Computed values

Formula  Space group  System  Theory  Remark  Result
a-InZnO (In:Zn = 1:1)  -  H on metal at interstitial H (charge -1)  LAK on r2SCAN geometries  such values missed their lab check, which had only other elements; a learned potential made the glass; some sites may ionize in a larger cell; some sites aren't minima in HSE06; some sites include a lasting rearrangement of the glass; most sites probably have a lower form  magnitude of the ²H NQCC C_Q, 29-site average 0.057 MHz; minimum magnitude of the ²H quadrupolar coupling constant C_Q over 29 sites 0.031 MHz; largest absolute ²H quadrupole coupling constant C_Q among 29 sites 0.096 MHz; 1σ spread in the magnitude of C_Q(²H) across 29 sites 0.016 MHz; mean abs(C_Q) of ²H over 4 sites coordinated by 1 In 0.051 MHz; mean abs(C_Q) of ²H over 5 sites coordinated by 2 In 0.054 MHz
gaseous InMe3(thf)  -  name: trimethyl(tetrahydrofuran)indium  G0W0@ωB97X-D3(BJ)//ωB97X-D3(BJ)  -  vertical ionization energy from occupied level 1 (counted from the HOMO, degenerate levels as one) 8.7 eV
thermal ALD of W on W(110) from WCl6, then H2  -  doses: 10 Pa for 2 s then 100 Pa for 10 s, with 5 s purges  a mean-field microkinetic model on r2SCAN+rVV10//rev-vdW-DF2 (worse than guessing on published processes)  this model missed its lab check; depends on steps whose barriers are unknown; no growth of W; that may be false, as this functional puts deposition too far uphill  net GPC (W, 200 °C) 0.00 atoms/nm²; net GPC (W, 300 °C) 0.00 atoms/nm²; net GPC (W, 400 °C) 0.12 atoms/nm²
oxygen–nitrogen-vacancy complex in the vicinity of the Si(001)–Si2N2O interface  -  at a depth of 0.2 Å in the Si from interface 1  HSE06  one site in one model  net spin moment of the cell at charge -1 0.00 μB; distance from the O atom to its nearest bonded neighbor, Si, in the -1 charge state 1.615 angstrom; intrinsic atomic orbital (IAO) partial charge of O in charge state -1 -0.89 e
otherwise hydrogen-covered silicon (110) face  -  band of the bend of SiH bonded to Ge and two Si (mixed with the bend of SiH bonded to three Si; 2 modes per cell) beside the reacting site before the step SiH2Cl2(g) → SiH2Cl* + Cl* (at two bonded surface atoms (bare Si and bare Ge)), slab model with a cell area of 1.3 nm²  r2SCAN+rVV10  -  min. harmonic freq. in the band 613 cm-1; highest harmonic frequency in the band 638 cm-1
cubic tantalum(III) nitride  #225  freestanding 1.87 nm (110) film, 12-layer slab at 300 K, current in the [001] direction  PBEsol on rescaled r2SCAN geometries  not checked against measurements  G_ball/W 15.3 G₀/nm; specific ballistic conductance G_b/A 0.639 ×10¹⁵ S/m²; ballistic conductance per unit area normalised by its bulk value 0.426; CRTA conductivity divided by the bulk value at identical τ 0.191; majority-spin fraction of the ballistic conductance 49 %
otherwise clean Si(001)-(2×1) with one subsurface Ge atom directly below the reaction site  -  reaction GeH3* → GeH2* + H* (decomposition of an adsorbed fragment; the group's H moves to a surface Si atom that is two bonds from its site) at the two atoms of one dimer (Si-GeH3 and Si-H), 2.36 nm² simulation cell  rev-vdW-DF2//r2SCAN+rVV10  not checked against measurements  energy of the products relative to the reactants 0.43 eV; reaction energy to the product at the most stable site found -0.99 eV
bare monoclinic-phase ZrO2 (-111) substrate  -  surface O atom (bonded to 2 Zr, and to Ga of the adsorbate; level with the adsorbate-free surface's top heavy atom) beside intact adsorbed GaEt3, adsorption density 0.75 nm⁻²  r2SCAN ΔSCF on r2SCAN+rVV10 geometries  its lab check passed, but had no case like this  O 1s core ionization energy (relative to the vacuum level of the surface with no adsorbate, calibrated using one experimental peak) 534.68 eV; O 1s relative binding energy (substrate line set to zero) -0.47 eV; initial-state term of ΔE_B(O 1s) relative to the substrate line -0.62 eV; relaxation contribution to the O 1s chemical shift with respect to the substrate peak 0.15 eV
β-Si3N4(10-10) with a mixed termination of 4.5 NH2 nm⁻² and 4.5 NH nm⁻²  -  etch step (*N)3Si(NH2) + HF(g) + H2O(g) → (*N)3SiF + H2O(g) + NH3(g) (HF replacing NH2, with H2O as the proton's relay), lateral cell size: 1.32 nm²  rev-vdW-DF2//r2SCAN+rVV10  r2SCAN+rVV10 missed its lab check on barriers  transition-state energy minus the sum of the isolated reactant energies -0.89 eV; E(TS) − E(adsorbed products) 1.03 eV
m-HfO2(010) sandwiched by W(110) electrodes  -  O atom (bonded to 3 Hf at 2.07 to 2.16 Å; 4.0 Å from the defect's centre; 4.4 Å into the monoclinic HfO2(010) from the electrode's outer plane) at C on O's site (1.4 Å outside the electrode's outer plane) in a stack  LAK ΔSCF on r2SCAN geometries  atoms' shifts narrowly missed their lab check; one small model of the interface; atoms move off their sites  O 1s binding energy shift with respect to the same atom without the defect -0.11 eV
Al substituting for Si at the coincidence interface of tetragonal MoSi2(110) with Ru(0001)  -  solute coverage 1 atom per 1.24 nm², 7:19 coincidence cell, 4.2° rotation, Ru strained 1.6% and 1.3%  RPBE  the same calculation in r2SCAN missed its lab check; an idealized interface, with no sites tried inside the Ru; the conductor would break within itself first  Δ(2γ_int) per solute atom in the Rice-Wang model, solute on the MoSi2 fracture surface (negative = embrittling) -0.14 eV
HfO2:(La,V) in the polar Pca2₁ phase, on 9.38% and 9.38% of cation sites respectively  -  no applied stress, one SQS realization with cell contents Hf26La3V3O64  PBEsol  not checked against measurements; the polar phase is strongly distorted  theoretical VBM–CBM gap (counting any defect levels) 2.01 eV
amorphous In-Ga-Zn oxide (In:Ga:Zn = 3:1:2)  -  O atom (bonded to 4 In; 3.86 Å from the defect) at an O vacancy holding two H (charge 0; as two H on metals; the missing O was bonded to 1 In and 2 Zn; nearest metals Zn at 2.0 Å, In at 2.0 Å, Zn at 2.3 Å, In at 3.2 Å and Ga at 3.5 Å)  r2SCAN  not checked against measurements; a learned potential made the glass; with the core hole its sign may differ  initial-state O 1s core-level binding energy shift relative to the O average in the defect-free film -0.02 eV; O 1s binding energy shift without final-state effects, relative to the same atom in the absence of the defect 0.01 eV
hafnium zirconate  #7  Ti–Y complex (Ti_Hf–Y_Zr), polar orthorhombic phase, Hf and Zr in alternate (001) planes, charge 0, spin 1/2, about C1 symmetry, nucleus: Ti with 7 O at 1.93 to 2.29 Å, part of the defect, 2.03 Å from the atom with the most spin  HSE06  not checked against measurements; a lower, rearranged state exists  C_Q(⁴⁷Ti) 34.2 MHz; EFG asymmetry (V_xx − V_yy)/V_zz 0.43
O-vacancy defect near the interface of an amorphous HfO2 film on amorphous Al2O3  -  3.0 Å from interface 1 in a-HfO2, coordinated by 3 Hf  r2SCAN  one site in one model; a metastable level in HSE06; the same calculation in HSE06 missed its lab check  +1/0 CTL referenced to the VBM of amorphous HfO2 3.14 eV
amorphous Ga-Zn oxide (Ga:Zn = 1:5)  -  Zn atom (bonded to 4 O at 1.90 to 2.05 Å), defect-free, quenched sample 5  HSE06 on r2SCAN geometries  such values missed their lab check; a learned potential made the glass  ⁶⁷Zn quadrupole coupling C_Q (eQV_zz/h) 25.1 MHz
initially bare α-Al2O3(1-102), after replacing 8.2 O per nm² by S  -  reaction O(surface) + 1/2 S2(g) → S(surface) + 1/2 O2(g), in-plane supercell area: 1.22 nm2  HSE06//r2SCAN+rVV10  not checked against measurements; a rebuilt layer, which a real surface needn't reach  cumulative average reaction energy up to this coverage, starting from zero 2.30 eV
electron-attachment-induced CO loss from gas-phase FeBr(CO)3 giving FeBr(CO)2⁻  -  -  CCSD(T)//ωB97X-D3(BJ)  not checked against measurements; some of this molecule's thresholds have a large triples correction; a ground state's spin is unsure  E_th (thermochemical, 0 K) -1.24 eV
Ru(0001), with a full layer of H in fcc hollows  -  C atom (in a molecule with no bond to the surface; bonded to 3 H and C; one of 3 alike) of intact adsorbed GaEt3, coverage 0.99 per nm²  RPBE ΔSCF on r2SCAN+rVV10 geometries  not checked against measurements  C 1s CLS (reference: C bonded to 3 H and C in gas-phase Et3Ga, work function φ of the adsorbate-free surface added) -1.49 eV
free-standing wz-ZnO(10-10) (bulk space group P6_3mc, thickness of 6 cation layers)  -  1 Mg_Zn in a bare 2×1 cell of 34 Å², dopants in the innermost layers  r2SCAN+rVV10  not checked against measurements  solution energy (taking up rock-salt MgO and giving off wurtzite ZnO) 0.247 eV per Mg; magnitude of the doping-induced change in the vacuum-level step 0.00 eV
the aqueous cleavage of the Si-O bond of Si(OSiH3)(OH)2-OH (a cluster model of SiO2) by HF2⁻ with NH4⁺  -  3 further explicit waters, etchant at 1 mol/L, its parts already together, associative path  r2SCAN-D4/SMD//B3LYP-D4  this method missed its lab check; the vibrations don't confirm a saddle  Gibbs free energy change from the isolated reactants to the second transition state (hydrogen transfer) at 25 °C 29.1 kJ/mol
low-cristobalite SiO2(101) (single-silanol coverage: 4.9 nm⁻²)  -  band of the C-C stretch of CH bonded to two C and Ru (mixed with the bend of CH bonded to two C and Ru; the higher in wavenumber of 2 such; 2 modes per cell) at the reacting site after the step O-H* + RuCp2 → O-Ru(C5H5)* + CpH, slab model with a cell area of 1.6 nm²  rev-vdW-DF2  the product may have lower forms  mean internuclear distance r of the bonds taking part in the stretch 1.442 angstrom
a-InZnO (In:Zn = 2:1)  -  Zn atom (bonded to 4 O; 3.73 Å from the defect) at interstitial H (charge +1; as a hydroxyl; nearest metals Zn at 2.4 Å, In at 2.5 Å, Zn at 2.5 Å, In at 2.9 Å and Zn at 3.1 Å)  r2SCAN  not checked against measurements; a learned potential made the glass; without the cell's charged background, about 0.2 eV higher per unit of positive charge; with the core hole its sign may differ  initial-state Zn 1s core-level binding energy shift relative to the Zn average in the defect-free film 0.05 eV; Zn 1s binding energy shift without final-state effects, relative to the same atom in the absence of the defect 0.09 eV
gas-phase dissociation Pt(vtms)(CO)2⁺ → Pt(vtms)(CO) + CO⁺  -  vtms: vinyltrimethylsilane  ωB97M-V//ωB97X-D3(BJ)  not checked against measurements  fragmentation energy at 0 K 7.54 eV
wurtzite GaN alloyed with Zn and W at 12.5% and 4.17% of the cation sites, respectively  -  unstressed, one Ga40Zn6W2N48 SQS, +P to −P along the lowest unconstrained path located, 48 f.u. switched  r2SCAN+rVV10  not checked against measurements  polarization switching barrier 104.7 meV per formula unit
Y-doped wurtzite AlN with Y on 8.33% of cation sites  -  (0001) film, ε_xx = ε_yy = +1%, single SQS cell (Al44Y4N48), lowest unconstrained switching pathway found, 48 f.u. switched  r2SCAN+rVV10  -  transition-state cell volume normalised by the number of cation sites 22.34 Å^3; c/a ratio at the transition state 1.577; theoretical VBM–CBM gap (at the transition state) 3.79 eV
AlSb  F-43m  cleavage on the (110) plane, cut between atomic planes 2.18 Å apart, with Al and Sb outermost on both sides  PBEsol on rescaled r2SCAN geometries  not checked against measurements  relaxed cleavage energy (sum over both faces, 1×1 cell) 1.267 J/m^2; rigid decohesion energy (sum over both surfaces, no relaxation) 2.09 J/m^2; maximum traction under rigid separation (estimated at the r2SCAN peak-traction opening) 12.6 GPa
clean Ag(111) surface after uptake of 27.8 O atoms/nm²  -  in-plane supercell area: 0.86 nm2  RPBE//r2SCAN+rVV10  a rebuilt layer, which a real surface needn't reach; r2SCAN+rVV10 missed its lab check on level shifts; the slab may be too thin  surface work function 5.30 eV; change in work function from the unmodified surface 1.04 eV
Pb-doped 4H-SiC (P6₃mc, 1.56% of Si sites substituted, 7.6×10²⁰ cm⁻³)  -  neutral impurity under periodic boundary conditions, hexagonal-layer site surrounded by 4 C, site-symmetry group 3m, cell held at the undoped r2SCAN lattice, without spin-orbit coupling  TASK on r2SCAN geometries  not checked against measurements; another form is close in energy, and other methods may prefer it  host-band free-carrier count per dopant 0.00
short-circuited TiN(111)/wz-AlN(0001)/TiN(111) heterostructure with each electrode terminated by its Ti plane  -  8 cation planes thick, rock-salt TiN strained to fit the film, abrupt single-domain model, with 1/3 N removed for each outermost cation at its top interface, polarized away from the top interface  RPBE on r2SCAN+rVV10 geometries  not checked against measurements  out-of-plane electric field in the film (negative when opposite to the polarization) 6.9 MV/cm
acetylacetone (enol) adsorbed on zinc-blende ZnS(110), with one H2S for each top Zn, a third of them split into SH and H  -  coverage 0.82 × 10¹⁴ cm⁻², molecular state  r2SCAN+rVV10  not checked against measurements  adsorption energy (negative if bound) -0.63 eV
gallium mononitride  -  Re replacing Ga, charge +2, spin 1, about C3v symmetry, nucleus: Ga with 4 N at 1.93 to 2.03 Å, 3.27 Å from the atom with the most spin, mean of 3 alike  PBEsol on HSE06 geometries  the isotropic part lacks core polarization  A_iso(⁶⁹Ga) 37.6 MHz; anisotropic part (A∥ − a_iso)/2 of the ⁶⁹Ga hyperfine interaction 3.50 MHz